With DFT-HSE06, we obtain for Ba2ZnSi (space group R3m, rhombohedral) an elastic modulus C13 of 4.55 GPa, an elastic modulus C33 of 36.46 GPa, an elastic modulus C44 of 2.74 GPa and a VRH Poisson's ratio of 0.282.

With SCAN, we obtain for MoFe3Si2 (space group P4/mmm, tetragonal) (+0.8% uniaxial strain along [001]) a mean density of states in a window of roughly ±0.2 eV centred on E_F of 0.414 states/eV per atom.

Calculations on AuGaTe2 (space group I-42d, tetragonal) with PET-MAD-S 1.6+D3(BJ) (machine-learned potential) yield a heat of formation of -0.24 eV per atom.

With DFT (LDA), we obtain for MoNiAl (space group Imma, orthorhombic) a mean density of states in a window of roughly ±0.2 eV centred on E_F of 0.581 states/eV per atom.

Calculations on CsRb2KH4 (space group P4/mmm, tetragonal) (-1.5% biaxial strain in the (001) plane) with DFT-HSE06 yield a lowest zone-center optical phonon frequency (negative if imaginary) of 43.83 cm-1.

Calculations on NbWS4 (space group P2/m, monoclinic) with DFT (LDA) yield a mean atomic volume of 17.6 Å³ per atom.

Calculations on ZnIn4P4Se (space group R3m, rhombohedral) with DFT-PBEsol yield a lowest zone-center optical phonon frequency (negative if imaginary) of 36.01 cm-1.

Calculations on Ti2SiN (space group R3m, rhombohedral) with DFT-PBEsol yield a heat of formation of -1.35 eV per atom.